DFT results

According to r2SCAN+rVV10, SO$_2$ adsorbate on the clean (111) surface of copper (associative (non-dissociative) adsorption at 1.14 nm⁻²) has a shortest bond length between an O atom of the adsorbate and an Cu atom of the surface of 2.02 Å, a shortest bond length between an S atom of the adsorbate and an Cu atom of the surface of 2.25 Å and a largest adsorption-induced change in S-O bond length of 0.128 Å.